1. MgPt2Al [P4/mmm], (110) surface, 10.2 Å film: PET-OMat-S (machine-learned potential) γ_surf 1.32 J m⁻²
2. (110)-oriented Sc4CoNi3 surface [P4/mmm, no. 123], 4.4 Å thick: DFT (r2SCAN) γ_surf 1.51 J m⁻²
3. Zr2Pd3NiAl2 [P3m1], (11-20) surface, 6.3 Å film: r²SCAN+rVV10 γ_surf 2.14 J m⁻²
4. Cd3Zn2S5 [Imm2], (100) surface, 4.0 Å film: hybrid DFT (HSE06) γ_surf 0.32 J m⁻²
5. (010)-oriented TiTaW2 surface [Imm2, no. 44], 4.5 Å thick: EAM (force field) γ_surf 1.98 J m⁻²
6. (100)-oriented Rh3Pt surface [I4/mmm, no. 139], 9.5 Å thick: vdW-DF-C09 (remark: doubtful: it includes the strain energy of another functional's geometry) γ_surf 3.02 J m⁻²
7. ε-Cu3Sn [Pmmn], (001) surface, 14.3 Å film: r²SCAN+SOC γ_surf 0.89 J m⁻²
8. (110)-oriented Sr2In3Bi2 surface [C2/m, no. 12], 14.2 Å thick: DFT (r2SCAN) (remark: doubtful: this method may have relaxed the cell to another structure than the given one) γ_surf 0.34 J m⁻²
9. (110)-oriented TiNbV surface [P4/nmm, no. 129], 4.5 Å thick: HSE12s (remark: doubtful: it includes the strain energy of another functional's geometry) γ_surf 2.28 J m⁻²
10. (110)-oriented Sc5Pd4Al surface [P4/mmm, no. 123], 4.6 Å thick: DFT-PBEsol γ_surf 1.35 J m⁻²
11. Ag3Cu2 [P4/nmm], (101) surface, 11.2 Å film: MACE-MPA-0 (machine-learned potential) γ_surf 0.99 J m⁻²
12. (11-20)-oriented SnGe4S2Te3 surface [R3m, no. 160], 6.1 Å thick: PET-OMAD-S (machine-learned potential) γ_surf 0.46 J m⁻²